Calculated properties

When Ta$_{3}$Co$_{7}$NiAl [P3m1, #156] is calculated with r²SCAN, the calculated VBM–CBM gap is 0.00 eV.